Calculations on the band of the W-O stretch of O bonded to Mo and three W (mixed with the Mo-O stretch of O bonded to Mo and three W; the highest in wavenumber of 3 such; one mode per cell) at the reacting site after the step MoO2Cl* → MoO2* + Cl* (earlier: MoO2Cl2 dissociates at its bond to Cl) on pristine W(110) (A_cell = 1.1 nm²) with PBEsol (remark: not checked against measurements; other bonds also changed, which the equation doesn't show; the product may have lower forms) yield an infrared intensity (per cell, field normal to the surface) of 1.2 km/mol.
With r2SCAN+rVV10//rev-vdW-DF2, we obtain for the reaction Pt(CH3)3(Cp)* → Pt(cyclo[CCHCHCHCH])(CH3)3* + H* on Si-terminated PtSi(011) (axes b < a < c) precovered with 5.7 Cl per nm² (1.58 nm² cell) (remark: the same calculation in rev-vdW-DF2 missed its lab check on clean surfaces' barriers; the surface itself rearranges; the layer rearranges into a higher form than its reference, and a lower one may exist) an activation barrier from the adsorbed reactant of 1.34 eV and an energy of the transition state relative to the gas-phase reactant of 0.85 eV.
With LAK on r2SCAN geometries, we obtain for an O atom (bonded to 1 Ga and 3 Zn at 1.90 to 2.05 Å) in amorphous GaZnO_x (Ga/Zn = 1/5) (defect-free, melt-quenched sample 5) (remark: such values missed their lab check; a learned potential made the glass) a quadrupole coupling C_Q of ¹⁷O of -1.61 MHz.
With PBEsol on HSE06 geometries, we obtain for the C(Si)–Mg(Si) center in 4H-silicon carbide [P6_3mc, #186] (4H polytype, charge 0, spin 1, on the hexagonal site of Si and the quasi-cubic site of Si, about C1 symmetry, nucleus: C with 3 Si at 1.85 to 1.86 Å, with the most spin) (remark: the ground state is unsure) an isotropic ¹³C hyperfine coupling a of 35.7 MHz, an axial ¹³C hyperfine coupling b (A∥ = a + 2b) of 25.7 MHz and a net spin on the atom (in its Voronoi cell) of 0.643 electrons.
Calculations on antipolar o-ZrO2 (Pbca) with 6.25% In cation substitution compensated by 1.56% vacancies on the O sublattice (in-plane lattice fixed to the polar phase's (001) plane at 0% biaxial strain, most stable orientation of this phase, one Zr30In2O63 special quasirandom structure) with r2SCAN+rVV10 (remark: not checked against measurements) yield an energy relative to the polar Pca21 film of -9.6 meV per formula unit.
With r²SCAN, we obtain for the point defect S(i) in rhodium silicide (RhSi) [Pnma, #62] (energetically preferred site, S surrounded by 1 Si and 3 Rh, off-site Si host atoms, with respect to the isolated S2 molecule) (remark: not checked against measurements) a solution energy (without zero-point energy) of 3.02 eV and a solution energy (with zero-point energy) of 3.08 eV.
With HSE06 ΔSCF on r2SCAN geometries, we obtain for the point defect Be(Zr) in monoclinic zirconia (charge 0, atom: Zr with 7 O at 2.04 to 2.29 Å and 1 Be at 2.79 Å, 2.8 Å from the defect) (remark: such values missed their lab check, which had only other elements; metastable, as the same atoms form a lower defect) a core-level Zr 3d binding-energy shift (relative to the perfect crystal) of -0.04 eV.
With harmonic transition-state theory on r2SCAN+rVV10//rev-vdW-DF2, we obtain for CH3N(CH3)CH2CH2N(ads) → CH3N(CH2)CH2CH2N(ads) + H(ads) on CoSi2(110) with mixed Co/Si termination (remark: the same calculation in rev-vdW-DF2 missed its lab check on barriers) a log10 of the forward rate constant in s⁻¹ (200 °C) of 4.2, a log10 of the forward rate constant in s⁻¹ (300 °C) of 5.9, a log10 of the forward rate constant in s⁻¹ (400 °C) of 7.1 and a log10 of the backward rate constant in s⁻¹ (300 °C, per site at unit coverages) of 4.6.
With rev-vdW-DF2, we obtain for the band of the Si-O stretch of OH bonded to Si (mixed with the bend of OH bonded to Si; motion of the slab's own bonds; 5 modes per cell) at the reacting site before the step O-SiMe3* + HfCl4 → O-HfCl3* + SiMe3Cl (earlier: SiMe3(NMe2) binds at O-H and loses NMe2 as HNMe2) on low-cristobalite SiO2(101) (single-silanol coverage: 4.9 nm⁻²) (A_cell = 1.6 nm²) (remark: such values missed their lab check in r2SCAN+rVV10) a harmonic wavenumber (intensity-weighted mean) of 895 cm-1.
With LC-ωPBE-D3(BJ)/SMD//B3LYP-D4, we obtain for Y–O bond cleavage in Y(OH)F(H2O)-OY(OH)2(H2O) (a cluster model of Y2O3) by HF2⁻ in aqueous solution (3 additional explicit waters, etchant concentration 1 mol/L, via initial coordination of the entering group to the metal) (remark: this method missed its lab check; the metal has fewer neighbors than in many solids, so may react far more easily than its film; the metal may hold too few waters; ωB97M-V's barriers on metals are below measured ones; forms with a further bridge, which can be much lower, were left out) a Gibbs energy barrier at 25 °C (largest rise from the reactants or any minimum reached first) of 47.4 kJ/mol and a log10 of the Eyring rate per bond in s⁻¹ (25 °C, 1 mol/L of etchant) of 4.5.
With r2SCAN molecular dynamics, we obtain for the recoil ejection of SiI from the surface of Si(111) with singly terminated top-layer atoms (7.8 per nm² carrying I instead of H, any others keeping H) (kick along the outward normal to the group SiI as a whole, which has 3 Si-Si bonds to the surface and whose Si lies 2.45 Å below the highest atom, 1.15 nm² cell at 0 K, one trajectory after a recoil of 29.07 eV, the departing fragment being the kicked atoms with any ligands that hung on them, less any that have broken away) a force pulling the departing fragment back (at 8.79 fs) of 2.89 eV/Å, a force pulling the departing fragment back (at 17.8 fs) of 3.99 eV/Å, a force pulling the departing fragment back (at 26.89 fs) of 2.79 eV/Å, a force pulling the departing fragment back (at 36.05 fs) of 1.95 eV/Å, a force pulling the departing fragment back (at 45.33 fs) of 1.45 eV/Å and a force pulling the departing fragment back (at 54.75 fs) of 1.39 eV/Å.
With r2SCAN+rVV10, we obtain for the band of the antisymmetric N-C stretch of CH3 bonded to N (mixed with the rock of CH3 bonded to N; one mode per cell) at the reacting site before the step NMe2* → NMe* + CH3* (earlier: NMe2 is adsorbed alone) on pristine Mo(110) (A_cell = 1.1 nm²) (remark: such values missed their lab check in r2SCAN+rVV10) a harmonic wavenumber of 1104 cm-1.
Calculations on an O atom (in C6MoO6; bonded to C, and to 2 Ta of the surface; one of 2 alike) of reacted Mo(CO)6 (split into C5MoO5 (on Ta) and CO (on Ta)) on bare θ-TaN(0001), ending in Ta (surface coverage 1.12 nm⁻²) with r2SCAN+rVV10 (remark: the surface is metastable, as it has a lower form; other products may be lower) yield a bond length O-C of 1.31 Å, a shortest bond length O-Ta (to the surface) of 2.27 Å, a longest bond length O-Ta (to the surface) of 2.30 Å and a height above the adsorbate-free surface's top heavy atom of 1.8 Å.
With rev-vdW-DF2 on r2SCAN+rVV10 geometries, we obtain for one O2 molecule on free-standing graphene with a divacancy (in its physisorption well) (remark: the molecule can also react with the sheet) a net spin moment of 2 μB.
With rev-vdW-DF2, we obtain for an ordered monolayer of the alkyne C6H10 (R-C≡CH → RCC* + ½ H2, R = butyl) on clean silver (111) surface (areal density 5.56 nm⁻², 2-molecule supercell) (remark: this kind of calculation missed its lab check; such tilts were far too large) a mean tilt of the tails from the surface normal of 7.5 degrees.
Calculations on interstitial O near the interface of SiO2 on Si(110) (3.2 Å into the amorphous SiO2 from interface 1, bonded to 2 Si at charge 0, bonded to 1 H + 1 Si at charge -2, Fermi level at the VBM of Si, against O2 molecules) with r²SCAN (remark: one site in one model; its rebonding leaves an atom further out short of a bond; the defect moves or rebonds away from this site; not converged with the cell's size; not checked against measurements) yield a formation energy (charge -2) of 0.03 eV.
Calculations on the reaction Pt(MeCp)(CH3)3* + H* → Pt(CH3)3* + MeCpH* on Pt(111) (MeCpH: 1-methylcyclopentadiene) with optB88-vdW//rev-vdW-DF2 (remark: this method puts whole depositions too far uphill) yield a reaction energy (each species adsorbed separately) of -2.15 eV.
Calculations on the point defect Re(Al) in α-alumina (charge +1, spin 3/2, about C3 symmetry, nucleus: Al with 6 O at 1.85 to 1.98 Å, 3.53 Å from the atom with the most spin, mean of 3 alike) with HSE06 (remark: the sign means little, as η is near 1) yield a quadrupole coupling eQVzz/h of ²⁷Al of -1.44 MHz and a field-gradient asymmetry η of 0.94.
With r²SCAN, we obtain for an In atom (bonded to 6 O; 3.68 Å from the defect) at an O vacancy (charge 0; the missing O was bonded to 2 In and 1 Ga; nearest metals In at 1.6 Å, Ga at 1.6 Å, In at 2.3 Å, In at 3.2 Å and Ga at 3.5 Å) in amorphous In-Ga oxide (In:Ga = 3:1) (remark: not checked against measurements; a learned potential made the glass; with the core hole its sign may differ) an initial-state In 1s binding-energy shift (relative to its element's mean in the defect-free film) of 0.02 eV and an initial-state In 1s binding-energy shift (relative to the same atom without the defect) of 0.01 eV.
With HSE06, we obtain for the point defect Ti(Hf) in hafnon (hafnium silicate) (charge +1, spin 1/2, about C1 symmetry, nucleus: Si with 4 O at 1.61 to 1.67 Å, 1.67 Å from the atom with the most spin) a net spin on the atom (in its Voronoi cell) of -0.009 electrons, a net s spin on the atom (in its PAW sphere) of -0.003 electrons, a net p spin on the atom (in its PAW sphere) of -0.008 electrons and a net d spin on the atom (in its PAW sphere) of -0.001 electrons.
Calculations on the band of the antisymmetric N-H stretch of NH2 bonded to Hf (3 modes per cell) at the reacting site after the step N-HfCl(NH2)2* + NH3 → N-Hf(NH2)3* + HCl (earlier: HfCl4 binds at N-H and loses Cl as HCl, then NH3 replaces the grafted group's Cl with NH2, releasing HCl (twice)) on (0001) surface of β-Si3N4 bearing 6.0 NH2 and 6.0 NH per square nanometer (A_cell = 1.5 nm²) with PBEsol (remark: such values missed their lab check in r2SCAN+rVV10; the product may have lower forms) yield a harmonic wavenumber (intensity-weighted mean) of 3489 cm-1.
Calculations on an O atom (bonded to 1 H at 0.98 Å, 1 Zn at 1.97 Å, 1 Ga at 1.98 Å and 1 In at 2.45 Å; bonded to the added H; 1.6 Å into the amorphous In3GaZn2O8 from the interface) at an In vacancy with added 2 H (charge +1; 1.5 Å into the amorphous In3GaZn2O8 from the interface) in a stack of a-Al2O3 on a-In3GaZn2O8 with HSE06 (remark: one small model of the interface; includes a wider rearrangement of the stack) yield an intrinsic-atomic-orbital (IAO) charge of O (ground state) of -0.84 e.
Calculations on a wurtzite-type Al0.67Sc0.33N(0001) capacitor with Si-terminated CoSi2(111) electrodes at zero bias (8 cation planes thick, ordered alloy with zigzag chains of the rarer cation, fluorite-type CoSi2 strained to fit the film, abrupt single-domain model, polarized from bottom to top, with one N vacancy in the outermost layer at the top interface, one per 83 Å², neutral cell, planes counted from the interface that the polarization points away from) with r2SCAN+rVV10 (remark: not checked against measurements; an electrode reconstructed) yield a defect-induced band shift relative to the Fermi level in cation plane 1 of -0.02 eV, a defect-induced band shift relative to the Fermi level in cation plane 2 of -0.04 eV, a defect-induced band shift relative to the Fermi level in cation plane 3 of -0.06 eV, a defect-induced band shift relative to the Fermi level in cation plane 4 of -0.09 eV, a defect-induced band shift relative to the Fermi level in cation plane 5 of -0.12 eV and a defect-induced band shift relative to the Fermi level in cation plane 6 of -0.13 eV.
With PBEsol with a finer k-mesh on r2SCAN+rVV10 geometries, we obtain for a shorted capacitor of polar (Pca21) Hf0.5Zr0.5O2 (001) between Ti-ended TiN(111) electrodes (8 cation planes thick, ordered alloy, rock-salt TiN strained to fit the film, abrupt single-domain model, polarization counted from cubic fluorite, with Hf in place of all the outermost cations at its top interface) (remark: not checked against measurements) an energy difference between the polarities (polarized up minus down) of 0.21 J/m².